Simulation summary

PET-OMat-S (machine-learned potential) run on CaPtCuGa2 [P4/nmm], (1 0 0) facet, t_film = 4.3 Å finished: surface energy σ = 0.8 J/m²
MACE-MPA-0 (machine-learned potential) run on Rb4AlIn5 [I4mm] finished: Hill-averaged shear modulus GH = 6.60 GPa, Hill-averaged Young's modulus = 17.05 GPa, Γ-point frequency of the computational cell's topmost phonon branch = 187.6 cm-1, Poisson's ratio from the Hill-averaged bulk and shear moduli = 0.292, polycrystalline longitudinal elastic wave velocity vl = 2.353 km/s, S-wave velocity of the polycrystalline material = 1.275 km/s
r2SCAN+D3(BJ) run on W3S4Te2 [Cm] finished: a = 13.31 Å, cell length b = 3.289 Å, c = 10.11 Å
r2SCAN+SOC run on CsVCl6 [C2/m], (0 1 0) facet, t_film = 10.3 Å (remark: doubtful: it includes the strain energy of another functional's geometry) finished: surface energy σ = 0.1 J/m²
HISS run on KHS [R3m], (11-20) facet, t_film = 9.8 Å finished: theoretical band gap = 4.5 eV
v2-sregTM run on Pd3CuGa2 [P4/mmm] finished: theoretical band gap = 0.0 eV
SevenNet-0 (machine-learned potential) run on SnGeZrF8 [Cm] (remark: doubtful: it includes the strain energy of another functional's geometry) finished: formation energy referenced to the C2/m phases of Ge2ZrF8 and Sn2ZrF8 = -6.695 meV atom⁻¹
DFT (r2SCAN) run on ZnCdO2 [Cm] finished: θD from the mean sound velocity = 288.7 K
TPSS run on GeSi6 [R-3m], Al substituting for Ge, 1 in 8 (remark: doubtful) finished: theoretical width of the largest electronic gap close to EF = 0.294 eV
DFT-PBEsol run on Mn2FeRuNi2Ga2 [P-4m2] finished: crystallographic density Dx = 9.105 g/cc, nearest-neighbor distance averaged over all atoms = 2.475 Å, mean Ru–neighbor distance (8 nearest neighbors) = 2.526 Å, mean Fe–neighbor distance (8 nearest neighbors) = 2.463 Å
PBEsol+SOC run on Ti3Pd4In2 [P-3m1], (0001) surface, 8.5 Å film (remark: doubtful) finished: maximum local spin moment = 0.000 Bohr magnetons
hybrid DFT (HSE06) run on Zr2Ti2NbN5 [R3m], neutral Nb-on-Zr antisite defect (NbZr) (site 2 of 2), supercell size: 40 atoms (remark: doubtful: the cells may differ in a second way, such as a distortion that only some of them made, so their differences needn't come from the stated change) finished: electronic density of states near the Fermi level (within about 0.4 eV) = 0.305 states/eV per atom
r2SCAN+SOC run on Au4In5Sn3 [Cm], Al substituting for In (site 3 of 5), 1 in 15 finished: electronic density of states near the Fermi level (within about 0.4 eV) = 0.320 states/eV per atom
PBEsol+U run on RbMnO6I [P312], neutral O monovacancy (VO), supercell size: 27 atoms finished: total spin moment ms of the cell = 9 Bohr magnetons, maximum local spin moment = 3.006 Bohr magnetons
HISS run on BaCaCuAl [R3m] finished: electronic density of states near the Fermi level (within about 0.4 eV) = 0.719 states/eV per atom
MS0 run on Sr2CuF6 [Cmce] finished: theoretical electronic gap between occupied and empty levels = 3.008 eV
DFT (r2SCAN) run on In3N2P [P3m1] finished: a = 3.737 Å, c = 18.42 Å
DFT-PBEsol run on RuPt [R-3m], (10-11) facet, t_film = 9.3 Å finished: workfunction = 5.4 eV
mBEEF run on Ta6PdPt [Pm-3] finished: E_form = -0.4 eV/atom
DFT (r2SCAN) run on Ga2BN3 [Imm2], neutral Ga-on-N antisite defect (GaN) (next to 1 B), supercell size: 30 atoms finished: greatest distance moved by any host atom = 0.861 Å
hybrid DFT (HSE06) run on CsNaCd2Sb2 [P-3m1], (11-20) facet, t_film = 4.8 Å (remark: doubtful: this k-mesh is coarse for a metal) finished: IP = 3.9 eV
hybrid DFT (HSE06) run on InGa4Al3As8 [Pm], substitutional Hg impurity at the Al site (HgAl) (site 1 of 3), 1 out of 6 finished: substitution energy = 2.2 eV
DFT (r2SCAN) run on SiC [Cm], (0 1 0) facet, t_film = 7.4 Å finished: electronic density of states near the Fermi level (within about 0.2 eV) = 0.348 states/eV per atom
rVV10 run on Pd5SnSe2 [I4/mmm] (remark: without LO-TO splitting) finished: top zone-centre optical mode = 205 cm-1
DFT (r2SCAN) run on Hf4ZrCo5 [P4/mmm], (1 1 0) facet, t_film = 8.8 Å (remark: doubtful) finished: surface energy σ = 2.2 J/m²
r2SCAN+SOC run on Ca6Ta6W2N15Cl [R3m] finished: electronic density of states near the Fermi level (within about 0.4 eV) = 0.374 states/eV per atom
optB86b-vdW+U run on Ba2MnS3 [Pnma], substitutional Al impurity at the Mn site (AlMn), 25% Al doping (remark: not the ground state; doubtful: the moment doesn't fit the electron count, so bands are partly filled on this k-mesh) finished: total spin moment ms of the cell = 14.54 Bohr magnetons, maximum local spin moment = 4.454 Bohr magnetons
DFT-PBEsol run on LiFeAl2O6 [C2/m], (0 1 0) facet, t_film = 8.4 Å (remark: not the ground state) finished: magnetization M = 0.3 μB/atom
DD-RSH-CAM run on AgC4N3 [Ima2], substitutional B impurity at the N site (BN) (site 2 of 2), 16.7% B doping (remark: doubtful) finished: theoretical width of the largest electronic gap close to EF = 3.461 eV
AM05 run on FeCo7Ni2 [P3m1], substitutional Zn impurity at the Co site (ZnCo) (site 3 of 7), 14.3% Zn doping (remark: doubtful) finished: total spin moment ms of the cell = 13.15 Bohr magnetons
hybrid DFT (HSE06) run on CdZn5S6 [R3], substitutional Br impurity at the S site (BrS) (site 4 of 4), 1 out of 12 finished: theoretical width of the largest electronic gap close to EF = 2.669 eV, theoretical electronic gap between occupied and empty levels = 0.000 eV
DFT (r2SCAN) run on Pd5CuSn2 [Pbam], neutral Cu monovacancy (VCu), supercell size: 32 atoms finished: average outward movement of the atoms coordinating the defect site = -0.011 Å, greatest distance moved by any host atom = 0.050 Å